{"formula": "Ti2Nb3Ru5", "sg": "P4/mmm", "case": "at 2.5 GPa", "xc": "r2SCAN", "V/N [Å³ per atom]": 15.0}
{"formula": "tetragonal strontium aluminum niobate", "sg": "P4/mmm", "case": "P4/mmm configuration, 67% heteroatomic pairs", "xc": "HSE06", "V/N [Å³ per atom]": 11.9}
{"formula": "monoclinic Pb₅Ge₃O₈", "sg": "Cm", "xc": "HSE06", "V/N [Å³ per atom]": 18.5}
{"formula": "Gd6TaO12", "sg": "R-3", "xc": "PBEsol", "V/N [Å³ per atom]": 13.8}
{"formula": "WTiSe4", "sg": "Cmmm", "xc": "r2SCAN", "V/N [Å³ per atom]": 22.1}
{"formula": "rhombohedral KTcCl₆", "sg": "R3̄m", "xc": "r2SCAN", "V/N [Å³ per atom]": 26.0}
{"formula": "tetragonal YRu₄Si₆", "sg": "I4̄2m", "xc": "MS0", "V/N [Å³ per atom]": 16.0}
{"formula": "Hf2Ti2NbN5", "sg": "R-3m", "case": "-1.2% biaxial strain in the (0001) plane", "xc": "PET-MAD-S 1.6 (machine-learned potential)", "V/N [Å³ per atom]": 10.5}
{"formula": "orthorhombic Sr₂FeO₃H", "sg": "Immm", "xc": "r2SCAN", "V/N [Å³ per atom]": 12.9}
{"formula": "rhombohedral CoZrO₃", "sg": "R3̄", "xc": "MACE-MPA-0 (machine-learned potential)", "V/N [Å³ per atom]": 12.1}
{"formula": "orthorhombic MgZrPd₂", "sg": "Cmmm", "case": "+3% (100) biaxial strain", "xc": "r2SCAN", "V/N [Å³ per atom]": 17.7}
{"formula": "orthorhombic InNbCl₅", "sg": "Imma", "xc": "PET-MAD-S 1.6 (machine-learned potential)", "V/N [Å³ per atom]": 33.1}
{"formula": "rhombohedral Ga₆InP₆Sb", "sg": "R3m", "xc": "r2SCAN", "V/N [Å³ per atom]": 22.2}
{"formula": "tetragonal NaFeP", "sg": "P4/nmm", "case": "P = 1.5 GPa", "xc": "PBEsol", "V/N [Å³ per atom]": 15.4}
{"formula": "P3Te2S2", "sg": "C2/m", "xc": "PET-MAD-S 1.6 (machine-learned potential)", "V/N [Å³ per atom]": 23.8}
{"formula": "orthorhombic WPt₂Co", "sg": "Cmcm", "case": "P = 4 GPa", "xc": "EAM (force field)", "V/N [Å³ per atom]": 14.4}